* Ni3As4O8 (space group P-421c): r²SCAN+U largest atomic moment 1.68 μB, magnetisation 0.00 T, lead of parallel spins over the best other order -7 meV per magnetic atom
* Sc4Ta2C5 (space group P-3m1): DFT (r2SCAN) (remark: the magnetic order is undecided) largest atomic moment 0.27 μB, magnetisation 0.02 T, size of the spin polarisation at Fermi level 2 %, lead of parallel spins over the best other order 0.0 meV per magnetic atom
* ZrCl2 (space group P-1): r²SCAN+rVV10 largest atomic moment 0.17 μB, magnetisation 0.00 T, lead of parallel spins over the best other order -43 meV per magnetic atom
* rhombohedral Y3PdAg (space group R3): DFT (r2SCAN) largest atomic moment 0.06 μB, magnetisation 0.02 T, size of the spin polarisation at Fermi level 1 %
* monoclinic Li5V12O30 (space group C2/m): DFT (r2SCAN) (remark: the magnetic order is undecided) largest atomic moment 0.43 μB, magnetisation 0.11 T, size of the spin polarisation at Fermi level 100 %, lead of parallel spins over the best other order 0.0 meV per magnetic atom
* TiBrCl (space group R3m): HSE06+D3 (remark: the magnetic order is undecided) largest atomic moment 1.50 μB, magnetisation 0.00 T, lead of parallel spins over the best other order -44.6 meV per magnetic atom
* monoclinic CsTi6SnBi3 (space group C2/m): r²SCAN+rVV10 largest atomic moment 0.94 μB, magnetisation 0.00 T, size of the spin polarisation at Fermi level 0.00 %
* tetragonal TiVCoHg (space group P4/nmm): DFT (r2SCAN) largest atomic moment 1.37 μB, magnetisation 0.30 T, size of the spin polarisation at Fermi level 30 %, lead of parallel spins over the best other order 4 meV per magnetic atom
* monoclinic Ni22Ge7S4 (space group Cm): r²SCAN+rVV10 (remark: the magnetic order is undecided) largest atomic moment 0.25 μB, magnetisation 0.02 T, size of the spin polarisation at Fermi level 7 %, lead of parallel spins over the best other order 0.0 meV per magnetic atom
* tetragonal Na2FeAlO4 (space group I-4): r²SCAN+U largest atomic moment 3.80 μB, magnetisation 0.57 T, lead of parallel spins over the best other order 1 meV per magnetic atom
* tetragonal NaPb14GdS16 (space group I4/mmm): r²SCAN+rVV10 (remark: the magnetic order is undecided) largest atomic moment 6.98 μB, magnetisation 0.10 T, lead of parallel spins over the best other order -2 meV per magnetic atom
* trigonal SnV2Br6 (space group P321): r²SCAN+rVV10 largest atomic moment 2.50 μB, magnetisation 0.00 T, lead of parallel spins over the best other order -116.2 meV per magnetic atom
* monoclinic Cu5V12O30 (space group C2/m): DFT (r2SCAN) (remark: the magnetic order is undecided) largest atomic moment 0.64 μB, magnetisation 0.11 T, size of the spin polarisation at Fermi level 100 %, lead of parallel spins over the best other order 2 meV per magnetic atom
* orthorhombic AlIr2O6 (space group Pbcn): DFT (r2SCAN) largest atomic moment 0.33 μB, magnetisation 0.11 T, size of the spin polarisation at Fermi level 19 %, lead of parallel spins over the best other order 10 meV per magnetic atom
* orthorhombic Ba4Pd (space group Cmcm): DFT (r2SCAN) (remark: the magnetic order is undecided) largest atomic moment 0.06 μB, magnetisation 0.01 T
* CuPdSi2O6 (space group Pmna): r²SCAN+U+rVV10 largest atomic moment 0.74 μB, magnetisation 0.00 T, lead of parallel spins over the best other order -1 meV per magnetic atom
* cubic Yb3InO (space group Pm-3m): revTPSS largest atomic moment 0.25 μB, magnetisation 0.10 T, size of the spin polarisation at Fermi level 91 %, lead of parallel spins over the best other order 9 meV per magnetic atom
* Ni7Pd2 (space group Immm): DFT (r2SCAN) largest atomic moment 0.97 μB, magnetisation 0.68 T, size of the spin polarisation at Fermi level 70 %, lead of parallel spins over the best other order 43 meV per magnetic atom
* cubic UNi5 (space group F-43m): DFT (r2SCAN) largest atomic moment 0.81 μB, magnetisation 0.02 T, size of the spin polarisation at Fermi level 68 %, lead of parallel spins over the best other order 11 meV per magnetic atom
* monoclinic TiWO4 (space group P2/m): r²SCAN+U largest atomic moment 0.86 μB, magnetisation 0.00 T, lead of parallel spins over the best other order -90 meV per magnetic atom
* orthorhombic Fe2RhBO6 (space group Pna2_1): r²SCAN+U largest atomic moment 3.84 μB, magnetisation 0.00 T, lead of parallel spins over the best other order -140 meV per magnetic atom
* tetragonal Co2IrPd5Pt2 (space group P4/mmm): DFT (r2SCAN) largest atomic moment 2.28 μB, magnetisation 0.63 T, size of the spin polarisation at Fermi level 62 %, lead of parallel spins over the best other order 13 meV per magnetic atom
* orthorhombic Mn15O16 (space group Immm): r²SCAN+U (remark: the magnetic order is undecided) largest atomic moment 4.24 μB, magnetisation 0.17 T, lead of parallel spins over the best other order -57 meV per magnetic atom
* monoclinic CsTi5O8 (space group Pm): DFT (r2SCAN) (remark: the magnetic order is undecided) largest atomic moment 0.42 μB, magnetisation 0.06 T, lead of parallel spins over the best other order 0.0 meV per magnetic atom
* tetragonal SrScSb (space group I4/mmm): DFT (r2SCAN) (remark: the magnetic order is undecided) largest atomic moment 0.51 μB, magnetisation 0.10 T, size of the spin polarisation at Fermi level 51 %, lead of parallel spins over the best other order 2 meV per magnetic atom
* orthorhombic MnCoAs (space group Pnma): DFT (r2SCAN) largest atomic moment 3.69 μB, magnetisation 0.90 T, size of the spin polarisation at Fermi level 7 %, lead of parallel spins over the best other order 31 meV per magnetic atom
* orthorhombic InIr2O6 (space group Cmmm): SCAN (remark: the magnetic order is undecided) largest atomic moment 0.58 μB, magnetisation 0.18 T, size of the spin polarisation at Fermi level 39 %
* BaTa10Ru8 (space group P4/mmm): DFT (r2SCAN) largest atomic moment 0.31 μB, magnetisation 0.00 T, size of the spin polarisation at Fermi level 0.00 %, lead of parallel spins over the best other order -10.1 meV per magnetic atom
* rhombohedral Na2CoTeO6 (space group R3): r²SCAN+U largest atomic moment 0.97 μB, magnetisation 0.00 T, lead of parallel spins over the best other order -1 meV per magnetic atom
* monoclinic FeAsO3 (space group P2_1/c): r²SCAN+U largest atomic moment 3.87 μB, magnetisation 0.00 T, lead of parallel spins over the best other order -41 meV per magnetic atom
* Mn2WO6 (space group P42/mnm): r²SCAN+U largest atomic moment 3.39 μB, magnetisation 0.00 T, lead of parallel spins over the best other order -20 meV per magnetic atom
* triclinic SrY6TcSi8O28 (space group P1): DFT (r2SCAN) (remark: the magnetic order is undecided) largest atomic moment 1.74 μB, magnetisation 0.06 T, lead of parallel spins over the best other order -0.3 meV per magnetic atom